Calculated properties

At the r2SCAN ΔSCF on r2SCAN+rVV10 geometries level, a C atom (in a molecule with no bond to the surface; bonded to O and Ru; one of 3 alike) of intact adsorbed tricarbonyl(1,3-cyclohexadiene)ruthenium on hydroxyl-terminated α-Al2O3(0001) at a bridging OH coverage of 15.3 nm⁻² (adsorbate coverage of 0.73 per nm²) (remark: not checked against measurements) shows an initial-state part of the C 1s shift (relative to C bonded to O and Ru in gaseous Ru(chd)(CO)3) of -0.12 eV.
At the r²SCAN level, the H–Ga complex (H(i)–Ga(Si)) in low quartz (SiO2) (ground-state configuration in each charge state) (remark: the pair may not be bound; not checked against measurements) shows a relaxation volume at charge -2, Fermi level at the top of the valence band of 20.2 Å³, a relaxation volume of the defect with charge -2, electron chemical potential at the CBM of -9.6 Å³, a dE_f/dε_∥ ((001) biaxial strain, tension positive, charge state -2, EF = E_VBM) of -106 meV/%, a lowest slope of formation energy vs. tensile strain among defect orientations, uniaxial stress along [100], charge -2, Fermi level at the valence band maximum of -59 meV/% and a strain coefficient of the formation energy (tension positive) for uniaxial loading along [100] with free lateral relaxation, most positive over orientations, charge -2, Fermi level at EV of -37 meV/%.
At the LAK on r2SCAN geometries level, an O atom (bonded to 2 In and 1 Ga; 3.33 Å from the defect) at an O vacancy holding two H (charge 0; as two H on metals; the missing O was bonded to 3 In; nearest metals In at 2.1 Å, In at 2.2 Å, In at 2.2 Å, In at 3.0 Å and In at 3.4 Å) in amorphous oxide with a metal composition of In:Ga:Zn = 4:1:1 (remark: such values missed their lab check; a learned potential made the glass) shows a ¹⁷O C_Q of 5.53 MHz.
At the LAK with a full core hole on r2SCAN geometries level, an O atom (neighbours Ga at 1.85 Å (which has 4 O), Zn at 1.93 Å (5 O), Zn at 1.93 Å (4 O)) in amorphous oxide with a metal composition of In:Ga:Zn = 1:1:4 (defect-free, melt-quenched sample 5, broadened by 1 eV, energy scale aligned to the experimental peak of ZnO) (remark: such values missed their lab check; a learned potential made the glass) shows an oxygen K-edge photoabsorption onset (defined by σ reaching 0.25 Mb) of 532.32 eV, a center of mass of the O K-edge XAS spectrum between 528 and 548 eV of 538.39 eV, an O K-edge XAS peak position (1st of 3 peaks) of 534.5 eV, a hν at the 2nd of 3 O K-edge absorption maxima of 540.1 eV and a photon energy at the 3rd of 3 O K-edge absorption maxima of 545.5 eV.
According to transition-state theory on r2SCAN+rVV10, a titanium adatom on platinum (100) (remark: this method missed its lab check on barriers; the adatom is metastable, as it's lower once it enters or rearranges the surface) has a jump rate per path along the easiest diffusion direction at 25 °C of 1.6e-12 s⁻¹, a jump rate per path along the easiest diffusion direction at 100 °C of 1.3e-07 s⁻¹, a jump rate per path along the easiest diffusion direction at 250 °C of 0.050 s⁻¹ and a jump rate per path along the easiest diffusion direction at 400 °C of 62 s⁻¹.
According to LAK on r2SCAN geometries, In-site-doped InAs (F-43m) with 2.8×10²⁰ Ca atoms per cm³ (1.56% of that sublattice) (neutral dopant repeated periodically, cell clamped at the dopant-free r2SCAN+rVV10 lattice, SO coupling ignored) (remark: not checked against measurements) has a no. of itinerant holes per dopant atom of 1.
According to HSE, the S–S complex (S(O)–S(O)) in monoclinic HfO2 [P21/c] (charge +1, spin 1/2, on the O site with 3 Hf at a mean 2.08 Å and the O site with 3 Hf at a mean 2.08 Å, about C1 symmetry, nucleus: O with 4 Hf at 2.08 to 2.27 Å, 6.97 Å from the atom with the most spin) (remark: this charge is never the stable one) has a ¹⁷O isotropic hyperfine coupling constant of -6.19 MHz, an anisotropic ¹⁷O hyperfine coupling constant b (A∥ = a + 2b) of -1.52 MHz, a ¹⁷O CQ of 0.84 MHz, a quadrupole asymmetry parameter of 0.86, an atomic spin population (Voronoi partitioning) of 0.009 electrons and a net s-electron spin within the atom's projector augmented-wave sphere of 0.001 electrons.
At the r2SCAN ΔSCF on r2SCAN+rVV10 geometries level, an O atom (bonded to C, and to 2 Mo of the surface) of intact adsorbed COS on clean Mo(110) surface (adsorbate coverage of 0.89 per nm²) (remark: its lab check passed, but had no case like this; partly dissociated, with a bond stretched by over 18%; at best metastable, as a reacted form is lower) shows an EB(O 1s) (EF = 0, calibrated to one experimental line) of 531.19 eV.
According to RPBE//rev-vdW-DF2, Ru(C2H5)Cp(CO)2* → Ru(C2H4)Cp(CO)2* + H* on Ru(10-15) precovered with 8.9 CO per nm² (1.69 nm² surface supercell) (remark: any barrier to entering the layer is left out) has a transition-state energy referenced to the vapour-phase reactant of 3.41 eV.
At the r2SCAN with semicore states level, an O atom (bonded to 1 In and 3 Zn at 2.00 to 2.08 Å) in amorphous In-Zn oxide (In:Zn = 1:3) (defect-free, quenched sample 7) (remark: such values missed their lab check; a learned potential made the glass; the sign means little, as η is near 1) shows a ¹⁷O C_Q of -1.75 MHz.
At the PBEsol on rescaled r2SCAN geometries level, a freestanding 1.14-nm-thick (001)-oriented thin film of TaP [I41md] (8-atomic-layer asymmetric slab, ordered H adsorption on the Ta-terminated top side at 9 × 10¹⁴ atoms/cm², 300 K, conduction along the high-conductance in-plane <100> axis) (remark: not checked against measurements) shows a ballistic Landauer conductance per unit width at μ − EF = -0.2 eV of 8.23 G₀/nm, a ballistic Landauer conductance per unit width at μ − EF = -0.1 eV of 8.45 G₀/nm, a ballistic Landauer conductance per unit width at μ − EF = +0.1 eV of 5.78 G₀/nm and a ballistic Landauer conductance per unit width at μ − EF = +0.2 eV of 4.78 G₀/nm.
According to collision theory for hard spheres 5 Å across, the gas-phase oxidative addition of HI to Rh(Me-amd)(CO) to give RhH(Me-amd)I(CO) (Me-amd: N,N'-dimethylacetamidinate) (remark: not checked against measurements; no saddle was found, and the real rate may be far lower; may be far slower at low pressure) has a log10 rate constant (upper bound, cm3 molecule-1 s-1, 100 °C, high-P limit) of -9.6, a log10 rate constant (upper bound, cm3 molecule-1 s-1, 200 °C, high-P limit) of -9.6, a log10 rate constant (upper bound, cm3 molecule-1 s-1, 300 °C, high-P limit) of -9.5 and a log10 rate constant (upper bound, cm3 molecule-1 s-1, 400 °C, high-P limit) of -9.5.
At the HSE06 on r2SCAN geometries level, an O atom (neighbours In at 2.06 Å (which has 5 O), In at 2.08 Å (5 O), In at 2.09 Å (4 O); 2.54 Å from the defect) at an O vacancy with one H 3.3 Å away (charge -1; as H on metal; the missing O was bonded to 3 In and 1 Zn; the metals nearest to the vacant site are In at 1.8 Å, In at 1.9 Å, In at 2.0 Å, In at 3.4 Å and In at 3.5 Å) in amorphous In-Zn oxide (In:Zn = 2:1) (remark: such values missed their lab check; a learned potential made the glass; metals trap two of the electrons, and in HSE06 such forms are almost never as stable as charge +1) shows a ¹⁷O C_Q of 5.59 MHz and a η (EFG) of 0.16.
At the ωB97X-D3(BJ) level, the gas-phase pre-insertion complex of SiCl(CH3)3 and GeH2 leading to CH3GeH2SiCl(CH3)CH3 (S = 0) shows an interatomic distance R(Si-C) for the bond cleaved during the reaction of 1.85 angstrom, a Mayer bond order (MBO) of the Si–C bond cleaved during the reaction of 1.18, a Si–Ge separation for the bond created by the reaction of 3.84 angstrom, a Mayer bond order of the Si–Ge bond formed in the reaction of 0.03, a Ge–C separation for the bond created by the reaction of 3.99 angstrom and a Mayer bond order of the Ge–C bond formed in the reaction of 0.00.
At the RPBE on r2SCAN+rVV10 geometries level, the Ru(0001)/w-AlN(0001)/Ru(0001) junction in short circuit (8 cation planes thick, hcp Ru strained to fit the film, abrupt single-domain model, with 1/3 N added for each outermost cation at its top interface, polarized toward the top interface) (remark: the same calculation in HSE06 missed its lab check) shows an electron injection barrier at the electrode from which the polarization points away of 2.67 eV, a conduction-band offset from the electrode Fermi level (P toward the interface) of 2.59 eV, a depth of the valence-band maximum below the electrode Fermi level (P away from the interface) of 1.67 eV and a hole injection barrier at the electrode to which the polarization points of 1.75 eV.
At the r2SCAN with semicore states level, a Ga atom (bonded to 4 O at 1.82 to 1.92 Å) in amorphous oxide with a metal composition of In:Ga:Zn = 1:3:2 (sample 8, generated by quenching, no defect introduced) (remark: such values missed their lab check; a learned potential made the glass) shows a NQCC C_Q for Ga-71 of 22.7 MHz.